First-principles data

According to rVV10, C10H8Br2F2N2Pd (P-1) has a m<sub>e</sub>* of 2.22 m_e.
At the HSEsol+SOC level, Cs2ZnSi (Cmcm) (-1% biaxial strain in the (001) plane) shows a m<sub>e</sub>* of 0.48 m_e.
According to DFT (PBEsol), Ba<sub>3</sub>Ga<sub>3</sub>Si<sub>2</sub>SbO<sub>14</sub> (No. 150) has a m<sub>e</sub>* of 0.44 m_e.
According to DFT (r2SCAN), SrLa<sub>2</sub>SnO<sub>6</sub> (No. 146) (+2% biaxial strain in the (0001) plane, other dimensions held) has a m<sub>e</sub>* of 0.54 m_e.
According to AM05, Na<sub>2</sub>BaPb<sub>2</sub>Te<sub>4</sub> (No. 12) has a m<sub>e</sub>* of 0.16 m_e.
According to TASK, Cs2SH2Br4 (I4/mmm) has a m<sub>e</sub>* of 1.03 m_e.
At the DFT (PBEsol) level, SnGe<sub>2</sub>Si<sub>13</sub> (No. 111) (remark: doubtful: the gap is so narrow that the bands may be inverted) shows a m<sub>e</sub>* of 0.24 m_e.
According to DFT (PBEsol), PbZrO<sub>3</sub> (No. 11) (+2.4% uniaxial strain along [010], other dimensions held) has a m<sub>e</sub>* of 0.64 m_e.
At the rev-vdW-DF2 level, Ge<sub>2</sub>BiNbO<sub>6</sub> (No. 146) (on the lattice of Sn2BiNbO6) shows a m<sub>e</sub>* of 3.51 m_e.
According to hybrid DFT (HSE06), NaYIn2I6 (R3) has a m<sub>e</sub>* of 1.39 m_e.
At the r2SCAN+D3(BJ) level, C6H16O14 (P-1) (at 8 GPa) shows a m<sub>e</sub>* of 0.69 m_e.
According to DFT-LDA, β-cristobalite SiO<sub>2</sub> (No. 122) (+2.25% shear strain between [100] and [001]) has a m<sub>e</sub>* of 1.33 m_e. In the lab, SiO2 (amorphous) shows an electron mass of 0.5 m_e (film, tunnelling effective mass, thermally grown thin oxide, Fowler-Nordheim tunnelling).
At the hybrid DFT (HSE06) level, KRhSe<sub>2</sub> (No. 166) (-2% uniaxial strain along [0001]) shows a m<sub>e</sub>* of 0.32 m_e.
At the DFT-LDA level, Be<sub>2</sub>Ge<sub>2</sub>P<sub>3</sub>As (No. 5) shows a m<sub>e</sub>* of 0.32 m_e.
At the HISS level, MnGe4Se5 (I4) (remark: not the ground state) shows a m<sub>e</sub>* of 0.25 m_e.
According to HSE06+D3, C<sub>10</sub>H<sub>6</sub>Te<sub>2</sub> (No. 2) has a m<sub>e</sub>* of 1.75 m_e.
At the r2SCAN+rVV10 level, C<sub>5</sub>H<sub>4</sub>N<sub>2</sub>O<sub>3</sub>S<sub>2</sub> (No. 2) (at 1 GPa) shows a m<sub>e</sub>* of 2.06 m_e.
According to r2SCAN+D3(BJ), AgC4N3 (Ima2) (at 2 GPa) (remark: doubtful) has a m<sub>e</sub>* of 3.11 m_e.
At the DFT (PBEsol) level, Sn<sub>3</sub>Sc<sub>2</sub>Se<sub>6</sub> (No. 162) (remark: doubtful: the gap is so narrow that the bands may be inverted) shows a m<sub>e</sub>* of 0.42 m_e.
According to rev-vdW-DF2, HfZrPdS<sub>6</sub> (No. 1) (remark: doubtful) has a m<sub>e</sub>* of 0.40 m_e.
According to mBEEF, NaAlGeSe<sub>4</sub> (No. 82) (remark: doubtful: it relaxed to a cell whose proportions differ from the given one's by over 8%) has a m<sub>e</sub>* of 0.86 m_e.
According to hybrid DFT (HSE06), AuGaS<sub>2</sub> (No. 122) has a m<sub>e</sub>* of 0.13 m_e.
According to rev-vdW-DF2, Sn2Zr2S7Se (P3m1) has a m<sub>e</sub>* of 0.59 m_e.
According to r2SCAN+D3(BJ), Hf<sub>4</sub>SnS<sub>3</sub>Se<sub>7</sub> (No. 156) has a m<sub>e</sub>* of 0.51 m_e.